Task: estimate the r2SCAN result for orthorhombic As2Ba2Be [Cmc21].
Answer: ρ 4.671 g/cm³, avg. NN distance rNN 2.678 angstrom, a-axis lattice constant 4.224 angstrom, cell length b 18.39 angstrom, length of lattice vector c 7.934 angstrom and average distance from Ba to its 8 nearest neighbors 3.387 angstrom

Q: What does r2SCAN give for hexagonal C2SiTi4Zn [P-6m2]?
A: The ρ is 4.832 g/cm³, the avg. NN distance rNN is 2.271 angstrom, the a-axis lattice constant is 3.048 angstrom, the length of lattice vector c is 13.20 angstrom and the avg. NN distance at the Zn site (12 neighbors) is 2.949 angstrom.

Q: What does r2SCAN give for Zr8Co2NiPd [P422]?
A: The ρ is 7.494 g/cm³, the avg. NN distance rNN is 2.707 angstrom, the a-axis lattice constant is 6.444 angstrom, the length of lattice vector c is 5.404 angstrom, the average distance from Ni to its 10 nearest neighbors is 2.709 angstrom and the average distance from Pd to its 10 nearest neighbors is 2.785 angstrom.

Q: What does HSE06 give for monoclinic Au2ClCsHRb3 [Pm]?
A: The ρ is 4.224 g/cm³, the avg. NN distance rNN is 3.325 angstrom, the a-axis lattice constant is 8.364 angstrom, the cell length b is 4.775 angstrom, the length of lattice vector c is 8.551 angstrom and the angle between the a and c axes of the conventional cell is 109.4 deg.

Task: estimate the r2SCAN result for tetragonal Au2Li2S4Ti [I-42m].
Answer: ρ 5.237 g/cm³, avg. NN distance rNN 2.386 angstrom, a-axis lattice constant 5.853 angstrom, length of lattice vector c 10.81 angstrom and average distance from Au to its 4 nearest neighbors 2.518 angstrom

Task: estimate the r2SCAN result for SrCdC2N4 [P2/m].
Answer: ρ 3.856 g/cm³, avg. NN distance rNN 1.540 angstrom, average distance from Cd to its 6 nearest neighbors 2.425 angstrom and average distance from Sr to its 6 nearest neighbors 2.580 angstrom

Task: estimate the r2SCAN result for Zr2CuPdAl2 [C2/m].
Answer: ρ 6.725 g/cm³, avg. NN distance rNN 2.735 angstrom, average distance from Cu to its 6 nearest neighbors 2.604 angstrom and average distance from Pd to its 6 nearest neighbors 2.608 angstrom

Q: What does HSE06 give for tetragonal HgMg4SeTe4 [I-4]?
A: The ρ is 4.546 g/cm³, the avg. NN distance rNN is 2.700 angstrom, the a-axis lattice constant is 10.08 angstrom, the length of lattice vector c is 6.382 angstrom and the avg. NN distance at the Mg site (4 neighbors) is 2.746 angstrom.

Task: estimate the r2SCAN result for rhombohedral AlCNb2 [R-3m].
Answer: ρ 6.298 g/cm³, avg. NN distance rNN 2.361 angstrom, a-axis lattice constant 3.116 angstrom, length of lattice vector c 21.15 angstrom and avg. NN distance at the Nb site (3 neighbors) 2.174 angstrom
Experiment gives AlCNb2 (P63/mmc) a density of 6.5 g/cm³ (theoretical density from lattice parameters).

Task: estimate the r2SCAN+D3(BJ) result for rhombohedral Nb3S8Ti [R3m].
Answer: ρ 4.135 g/cm³, avg. NN distance rNN 2.461 angstrom, a-axis lattice constant 6.683 angstrom, length of lattice vector c 18.16 angstrom and avg. NN distance at the Ti site (6 neighbors) 2.452 angstrom

Q: What does r2SCAN give for orthorhombic GeSn [Pmna]?
A: The ρ is 5.535 g/cm³, the avg. NN distance rNN is 2.570 angstrom, the a-axis lattice constant is 4.312 angstrom, the cell length b is 8.727 angstrom, the length of lattice vector c is 6.102 angstrom and the avg. NN distance at the Ge site (4 neighbors) is 2.560 angstrom.

Task: estimate the PBEsol result for monoclinic Ge8PbSn3 [Cm].
Answer: ρ 5.873 g/cm³, avg. NN distance rNN 2.537 angstrom, a-axis lattice constant 7.369 angstrom, cell length b 12.79 angstrom, length of lattice vector c 7.351 angstrom and angle between the a and c axes of the conventional cell 110.9 deg